δ-gallium selenide, orbitals: Ga Se by r2SCAN+rVV10 => exfoliation energy 15.3 meV/Å², share of Ga s at the top of a free layer's filled states 6 %, share of Ga p at the top of a free layer's filled states 17 %, share of Se s at the top of a free layer's filled states 0.00 %, share of Se p at the top of a free layer's filled states 73 %, share of Ga s at the bottom of a free layer's empty states 33 %
rhombohedral bismuth telluride by r2SCAN+rVV10 => exfoliation energy 19.1 meV/Å²
monoclinic MnPdTe4 (C2/m) by r2SCAN+rVV10 => exfoliation energy 29.5 meV/Å², exfoliation energy without the dispersion term 11.42 meV/Å²
Ge3As2P (C2/m) by r2SCAN+rVV10 => exfoliation energy 19.0 meV/Å²
tetragonal HfTe (P4/nmm) by r2SCAN+rVV10 => exfoliation energy 32.0 meV/Å², exfoliation energy without the dispersion term 10.03 meV/Å²
monoclinic PdCrTe4 (P2/m) by r2SCAN+rVV10 => exfoliation energy 29.9 meV/Å², exfoliation energy without the dispersion term 12.98 meV/Å²
tetragonal cadmium telluromolybdate (CdMoTeO6) (P-421m) by r2SCAN+D4 => exfoliation energy 31.17 meV/Å²
In3Te4 (R-3m) by r2SCAN+rVV10 => exfoliation energy 18.27 meV/Å²